First-principles data

When gaseous SnCl(NMe2)2 (name: chlorobis(dimethylamido)tin) is calculated with ωB97M-V//ωB97X-D3(BJ) (remark: not checked against measurements; a ground state's spin is unsure), the adiabatic ionisation potential (AIP) is 6.96 eV.
When a Zn atom (neighbours O at 1.86, 2.06 and 2.08 Å; H at 1.59 Å; nearest metal In at 2.96 Å; 1.59 Å from the defect) at interstitial H (charge -1; as H on metal; nearest metals Zn at 1.6 Å, Zn at 1.7 Å, In at 3.3 Å, Zn at 3.4 Å and Zn at 3.4 Å) in low-density amorphous structure of InGaZnO4 at 5.24 grams per cubic centimetre is calculated with r2SCAN ΔSCF (remark: not checked against measurements; a learned potential made the glass; usually not the lowest form at this charge; without the cell's charged background, about 0.2 eV higher per unit of positive charge), the XPS chemical shift ΔEb of the Zn 2p level relative to its mean in the defect-free film is 0.01 eV.
We ran B3LYP-D4/C-PCM on the second transition state in the aqueous cleavage of the Si-O bond of Si(OSi(OH)3)(OH)2-OSi(OH)3 (a cluster model of SiO2) by OH⁻ (3 further explicit waters, etchant at 1 mol/L, associative path; at this point: Si-O breaks) and found that its Si–O(leaving group) distance is 2.271 Å and its magnitude of the imaginary frequency ν‡ is 181 cm⁻¹.
When InBr2⁺ formation from gas-phase InBr3 (e⁻ + InBr3 → InBr2⁺ + Br + 2e⁻) is calculated with PBE0-D3(BJ)//ωB97X-D3(BJ) (remark: not checked against measurements), the 0 K thermochemical limit for the reaction is 10.94 eV.
When the reaction Al(CH3CH(CH2)CH3)2Br* → Al(CH3CH(CH2)CH3)Br* + CH3CH(CH2)CH3* on Al-terminated γ-TiAl(110) is calculated with RPBE//rev-vdW-DF2 (remark: this method puts whole depositions too far uphill), the reaction energy at infinite separation of the adsorbed species is -0.40 eV.
When CaTiO3 with the perovskite structure ((001) film at -3% biaxial strain, space group Pm, pseudocubic axes a ≤ b) is calculated with PBEsol on r2SCAN+rVV10 geometries (remark: not checked against measurements), the mean Ca Born charge Z* parallel to a is 2.42 e, the average Z*bb(Ca) is 2.39 e, the average dynamical effective charge of calcium in the c direction is 2.55 e, the mean Ti Born charge Z* parallel to a is 6.87 e, the average Z*bb(Ti) is 6.89 e and the average dynamical effective charge of titanium in the c direction is 5.69 e.
We ran LAK on r2SCAN geometries on an O atom (bonded to 2 In and 2 Zn; 2.98 Å from the defect) at an O vacancy holding two H (charge 0; as two H on metals; the missing O was bonded to 1 In and 3 Zn; nearest metals Zn at 1.8 Å, In at 2.1 Å, Zn at 2.1 Å, Zn at 2.6 Å and Zn at 3.5 Å) in amorphous In-Ga-Zn oxide (In:Ga:Zn = 1:1:2) (remark: such values missed their lab check; a learned potential made the glass) and found that its ¹⁷O quadrupole coupling constant (C_Q) is -3.01 MHz.
When the reaction Ru(cyclo[C(C(CH3)2)CHCHC(CH3)CHCH])(tmm)* → Ru(tmm)* + cyclo[C(C(CH3)2)CHCHC(CH3)CHCH]* on Ru(0001) (tmm: trimethylenemethane) is calculated with harmonic transition-state theory on optB88-vdW//rev-vdW-DF2 (remark: the same calculation in rev-vdW-DF2 missed its lab check on barriers), the log10(kf/s⁻¹) at 200 °C is 4.0, the log10(kf/s⁻¹) at 300 °C is 5.4, the log10(kf/s⁻¹) at 400 °C is 6.4 and the log10 of the backward rate constant in site⁻¹ s⁻¹ at 300 °C and unit coverages is 1.9.